Calculated properties

[PBEsol] magnesium-doped ZrO2, monoclinic P21/c polymorph, 3.12% cation-site substitution, 1.56% of O sites vacant as compensation, clamped to the polar phase's (001) plane at +1% biaxial strain, in its own lowest orientation, one quasi-random Zr31MgO63 cell (remark: not checked against measurements): energy referenced to the polar Pca21 film = -49.2 meV per formula unit